Computed values

DD-r2SCAN predicts that Al-site Si in alpha-alumina [R-3c] (spin state with total moment 0 μB for defect charge +1 and 1 μB for defect charge 0) (remark: one charge is never the lowest (negative U); such values missed their lab check) has a vertical absorption energy for exciting an electron from the defect at charge 0 to the conduction band of 4.60 eV and a classical (Franck-Condon) emission energy for radiative hole capture at charge 0 of 5.55 eV.
LAK on r2SCAN geometries predicts that an O atom (bonded to 2 In and 1 Ga; 3.94 Å from the defect) at an O vacancy holding two H (charge 0; as two H on metals; the missing O was bonded to 3 In and 1 Ga; nearest metals In at 2.1 Å, Ga at 2.2 Å, In at 2.4 Å, In at 2.4 Å and Ga at 3.7 Å) in amorphous In-Ga-Zn oxide (In:Ga:Zn = 3:2:1) (remark: such values missed their lab check; a learned potential made the glass) has a ¹⁷O QCC (C_Q) of 4.03 MHz.